Computed values

Task: estimate the LAK result for K4ZnNiSe4 (C2/m) (remark: doubtful: it includes the strain energy of another functional's geometry).
Answer: formation energy referenced to the Immm phases of K₂NiSe₂ and K₂ZnSe₂ 2.374 meV per atom